Simulation summary

| Compound | Symmetry | Functional | Static dielectric constant κ | expt. |
|---|---|---|---|---|
| monoclinic MgSO4·H2O | #15 | DFT (r2SCAN) | 5.8 | static permittivity 8.2 (kieserite, natural mineral) |
| qatranaite (CaZn2(OH)6·2H2O) | - | DFT (r2SCAN) | 5.9 | - |
| Ca3SnF2 | Cmcm | DFT (r2SCAN) | 21.6 | - |
| α-PbO2-type tin(IV) oxide | - | DFT (r2SCAN) | 11.6 | SnO2 (cassiterite, P42/mnm): static permittivity 13 (natural mineral grains) |